| formula | symmetry | case | functional | remark | result |
|---|---|---|---|---|---|
| trigonal FeCuSbAs | P3m1, #156 | - | PET-OMat-S (machine-learned potential) | without LO-TO splitting | highest optical phonon frequency at Γ 250 1/cm |
| HfNbS$_{4}$ | - | 2D form | GGA-PBE | - | workfunction 5.4 eV |